Q: What does TASK give for TiRhCu2 in P4/mmm?
A: The density of states within about 0.4 eV of the Fermi energy is 0.831 states/eV per atom.

Task: estimate the DFT-r2SCAN result for hexagonal Fe1 Ga1 Ir1 in P-62m.
Answer: density of states within about 0.4 eV of the Fermi energy 0.432 states/eV per atom, DOS spin polarization near EF -25.90 % and max. atomic spin moment ms 3.232 μB

Q: What does DFT-r2SCAN give for a neutral copper vacancy (site 2 of 2) in hexagonal Cu2 Nb1 in P6_3/mmc (36 atoms per supercell)?
A: The density of states within about 0.4 eV of the Fermi energy is 1.079 states/eV per atom.

Q: What does optB86b-vdW give for a neutral V vacancy (site 2 of 2) in Ta3NbV2C6 in P4mm (48-atom cell)?
A: The density of states within about 0.4 eV of the Fermi energy is 0.384 states/eV per atom.

Q: What does DFT-r2SCAN give for a neutral potassium vacancy in tetragonal Au1 Br4 K2 in P4/mmm (28 atoms per supercell)?
A: The density of states within about 0.4 eV of the Fermi energy is 0.317 states/eV per atom.

Q: What does r2SCAN+rVV10+SOC give for a neutral palladium antisite on the gold site in rhombohedral Au1 B1 Ba2 Pd6 in R-3m (40 atoms per supercell)?
A: The density of states within about 0.4 eV of the Fermi energy is 0.272 states/eV per atom.

Task: estimate the optB88-vdW result for Hg substituting for Au in CaAu2In in Fm-3m (1 in 16).
Answer: density of states within about 0.4 eV of the Fermi energy 0.372 states/eV per atom

Task: estimate the DFT (LDA) result for tetragonal In5 Mg1 Se8 in I-4m2.
Answer: density of states within about 0.4 eV of the Fermi energy 0.215 states/eV per atom

Q: What does DFT-PBEsol give for Fe5Al4Si in P4/mmm (remark: doubtful)?
A: The density of states within about 0.4 eV of the Fermi energy is 1.019 states/eV per atom and the DOS spin polarization near EF is -45.93 %.

Q: What does r2SCAN+D3(BJ) give for arsenic on the tellurium site in trigonal Hf3 S3 Se2 Te1 in P3m1 (1 out of 4)?
A: The density of states within about 0.4 eV of the Fermi energy is 0.101 states/eV per atom.

Task: estimate the DFT-HSE06 result for a neutral zinc self-interstitial in tetragonal Ni2 Se4 Zn1 in I4_1/amd (28 atoms per supercell) (remark: doubtful: a label or description may not fit the structure that was computed).
Answer: density of states within about 0.4 eV of the Fermi energy 0.456 states/eV per atom

Task: estimate the DFT-PBEsol result for B substituting for Ge (site 2 of 3) in Sn2Ge3 in C2/m (1 in 18).
Answer: density of states within about 0.4 eV of the Fermi energy 0.131 states/eV per atom